* K2DyBiS4 [P2/m]: r2SCAN+rVV10 nearest neighbours (Dy–S) 2.76 Å, nearest neighbours (Bi–S) 2.83 Å, nearest neighbours (K–S) 3.14 Å
* Sr₂Ag₄In₃Ga [P-4m2]: r2SCAN nearest neighbours (Ag–In) 2.75 Å, nearest neighbours (Ag–Ga) 2.76 Å, nearest neighbours (Sr–Ag) 3.50 Å